DFT results

| Formula | Case | Functional | Remark | Result |
|---|---|---|---|---|
| Pca2₁ Hf0.5Zr0.5O2 with 6.25% Ni on cation sites, compensated by vacancies on 3.12% of O sites | fully relaxed, one Hf15Zr15Ni2O62 special quasirandom structure (SQS), single-domain, x_1 along the long axis and x_3 along P, with P referenced to fluorite | DFT (LDA) | not checked against measurements; the gap is narrow, which makes responses unsure | elastic stiffness constant C11 368 GPa; elastic stiffness constant C22 379 GPa; elastic stiffness constant C33 387 GPa; elastic stiffness constant C23 140 GPa; elastic stiffness constant C13 129 GPa; elastic stiffness constant C12 157 GPa |
| ZrO2 in the polar orthorhombic Pca2_1 structure with Al replacing 12.5% and Ti replacing 6.25% of the cations, charge-balanced by vacancies on 3.12% of the O sites | fully relaxed, one Zr26Al4Ti2O62 special quasirandom structure (SQS), single-domain, x_1 along the long axis and x_3 along P, with P referenced to fluorite | hybrid DFT (HSE06) | not checked against measurements; the polar phase is strongly distorted | elastic stiffness constant C11 188 GPa; elastic stiffness constant C22 313 GPa; elastic stiffness constant C33 282 GPa; elastic stiffness constant C23 91 GPa; elastic stiffness constant C13 10 GPa; elastic stiffness constant C12 72 GPa |
| (Mg, Zr)-codoped w-Al0.75Sc0.25N with Mg on 8.33% and Zr on 8.33% of cation sites | cell and ions relaxed to zero stress, one Al28Sc12Zr4Mg4N48 SQS cell, single ferroelectric domain | hybrid DFT (HSE06) | not checked against measurements | elastic stiffness constant C11 295 GPa; elastic stiffness constant C12 145 GPa; elastic stiffness constant C13 132 GPa; elastic stiffness constant C33 187 GPa; elastic stiffness constant C44 101 GPa |
| (Mg, V)-codoped w-AlN with Mg on 16.7% and V on 8.33% of cation sites | cell and ions relaxed to zero stress, one Al36Mg8V4N48 SQS cell, single ferroelectric domain | r2SCAN+rVV10 | not checked against measurements | elastic stiffness constant C11 345 GPa; elastic stiffness constant C12 134 GPa; elastic stiffness constant C13 111 GPa; elastic stiffness constant C33 299 GPa; elastic stiffness constant C44 104 GPa |
| polar orthorhombic (Pca21) HfO2 with Sc on 6.25% of the cation sites and compensating vacancies on 1.56% of the O sites | (111) film at +3% biaxial strain, one quasi-random Hf30Sc2O63 cell, single domain, axis 1 the long one and 3 along the polarization as counted from fluorite | DFT (LDA) | not checked against measurements | elastic stiffness constant C11 303 GPa; elastic stiffness constant C22 380 GPa; elastic stiffness constant C33 386 GPa; elastic stiffness constant C23 115 GPa; elastic stiffness constant C13 83 GPa; elastic stiffness constant C12 107 GPa |
| wurtzite-structure Al0.83Sc0.17N with 8.33% of its cation sites occupied by Lu | cell and ions relaxed to zero stress, one Al36Sc8Lu4N48 SQS cell, single ferroelectric domain | hybrid DFT (HSE06) | not checked against measurements | elastic stiffness constant C11 321 GPa; elastic stiffness constant C12 148 GPa; elastic stiffness constant C13 128 GPa; elastic stiffness constant C33 247 GPa; elastic stiffness constant C44 104 GPa |
| Pca2₁ Hf0.5Zr0.5O2 with 9.38% Sr on cation sites, compensated by vacancies on 4.69% of O sites | fully relaxed, one Zr15Hf14Sr3O61 special quasirandom structure (SQS), single-domain, x_1 along the long axis and x_3 along P, with P referenced to fluorite | r2SCAN+rVV10 | not checked against measurements | elastic stiffness constant C11 312 GPa; elastic stiffness constant C22 339 GPa; elastic stiffness constant C33 347 GPa; elastic stiffness constant C23 124 GPa; elastic stiffness constant C13 118 GPa; elastic stiffness constant C12 134 GPa |
| Pca2₁ HfO2 with 6.25% Er on cation sites, compensated by vacancies on 1.56% of O sites | (111)-oriented film, ε = -2% (biaxial), one Hf30Er2O63 special quasirandom structure, monodomain, x1 along the long cell axis, x3 along P referenced to fluorite | DFT-PBEsol | not checked against measurements | elastic stiffness constant C11 412 GPa; elastic stiffness constant C22 396 GPa; elastic stiffness constant C33 388 GPa; elastic stiffness constant C23 140 GPa; elastic stiffness constant C13 142 GPa; elastic stiffness constant C12 177 GPa |
| wurtzite-structure AlN with 33.3% of its cation sites occupied by In | film orientation (0001), -3% biaxial strain, single quasi-random Al32In16N48 supercell, mono-domain | DFT (LDA) | not checked against measurements | elastic stiffness constant C11 362 GPa; elastic stiffness constant C12 168 GPa; elastic stiffness constant C13 118 GPa; elastic stiffness constant C33 403 GPa; elastic stiffness constant C44 75 GPa |
| (Li, Nb)-codoped w-GaN with Li on 8.33% and Nb on 8.33% of cation sites | cell and ions relaxed to zero stress, one Ga40Li4Nb4N48 SQS cell, single ferroelectric domain | hybrid DFT (HSE06) | not checked against measurements | elastic stiffness constant C11 308 GPa; elastic stiffness constant C12 125 GPa; elastic stiffness constant C13 90 GPa; elastic stiffness constant C33 286 GPa; elastic stiffness constant C44 84 GPa |
| o-HfO2 (Pca2₁, polar) | (011)-oriented film, ε = -3% (biaxial), monodomain, x1 along the long cell axis, x3 along P referenced to fluorite | DFT-PBEsol | not checked against measurements | elastic stiffness constant C11 469 GPa; elastic stiffness constant C22 446 GPa; elastic stiffness constant C33 410 GPa; elastic stiffness constant C23 155 GPa; elastic stiffness constant C13 155 GPa; elastic stiffness constant C12 199 GPa |
| wurtzite ZnO with Be on 8.33% of the cation sites | (0001) film at -2% biaxial strain, one quasi-random Zn44Be4O48 cell, single domain | r2SCAN+rVV10 | not checked against measurements | elastic stiffness constant C11 226 GPa; elastic stiffness constant C12 142 GPa; elastic stiffness constant C13 127 GPa; elastic stiffness constant C33 276 GPa; elastic stiffness constant C44 36 GPa |